amorphous SiO2 with 4.1 OH/nm², reaction O-H* + Cu(dmap)2 → O-Cu(dmap)* + Hdmap (Cu(dmap)2 = bis(1-dimethylamino-2-propoxo)copper), cell footprint 1.45 nm², gas pressure set to 10 Pa
functional: transition-state theory on ωB97M-V//r²SCAN+rVV10
remark: not checked against measurements; one patch of a glass that a learned potential made; the slab has a lower form
E_a,des of the gaseous product at 250 °C (Arrhenius): 1.12 eV
log10 of the desorption rate constant of the gaseous product in s⁻¹ at 250 °C: 8.3

amorphous HfO2 with 6.7 OH/nm², reaction O-H* + MoO2Cl2 → O-MoO2Cl* + HCl at a full inhibitor layer of bis(dimethylamino)dimethylsilane (bound by SiMe2(NMe2)2 + H* → SiC4H12N* + C2H7N; 1.7 per nm²), less one molecule per cell,, cell footprint 1.19 nm², gas pressure set to 10 Pa
functional: transition-state theory on rev-vdW-DF2//r²SCAN+rVV10
remark: not checked against measurements; one patch of a glass that a learned potential made; with estimated vibrations
E_a,des of the gaseous product at 400 °C (Arrhenius): 0.43 eV
log10 of the desorption rate constant of the gaseous product in s⁻¹ at 400 °C: 12.5